Simulation summary

formula	case	method	remark	smallest-magnitude principal value of the ¹¹⁹Sn hyperfine tensor [MHz]	¹¹⁹Sn HFC tensor principal value (second largest in magnitude) [MHz]	tin-119 hyperfine tensor eigenvalue with the largest absolute value [MHz]
tetragonal rutile SnO<sub>2</sub>	Zn–Ga complex (Zn<sub>Sn</sub>–Ga<sub>Sn</sub>), charge -2, spin 1/2, about Cs symmetry, nucleus: Sn with 6 O at 2.01 to 2.09 Å, 4.74 Å from the atom with the most spin	DFT-HSE06	the isotropic part lacks core polarization	17.8	17.8	19.1